Q: What does DFT (r2SCAN) give for Ir2U [Fd-3m] (remark: doubtful)?
A: The bulk modulus B is 222 GPa.

Task: estimate the rigid-ion Morse (force field) result for magnesium orthostannate [C2/m] ([100] axis strained by +1.5%, remaining dimensions unchanged).
Answer: E(ε) − E(0) 1.519 meV/atom and longitudinal stress in uniaxial tension (+) or compression (−) 2.740 GPa